Computed values

formula & symmetry & theory & E_form [eV/atom] \\
\hline
orthorhombic PbCd2SnS4 & Pmmm, #47 & optPBE-vdW & -0.59 \\
tetragonal SrLa3Mg4 & P4/mmm, #123 & HSE06 hybrid DFT & -0.12 \\
Nb3MoC4 & I4/mmm & r2SCAN meta-GGA & -0.49 \\
trigonal Hf4WSe6Te4 & P3m1, #156 & r2SCAN+rVV10 & -1.05 \\
trigonal FrKNaBi & P-3m1, #164 & r2SCAN+D3(BJ)+SOC & -0.51 \\
Cs2LiYI6 & Fm-3m & HSE06 hybrid DFT & -1.69 \\
trigonal Pd2Sn3 & P-3m1, #164 & RPA@r2SCAN & -0.34 \\
orthorhombic Ti5Zn3 & Cmmm, #65 & HSE06 hybrid DFT & -0.07 \\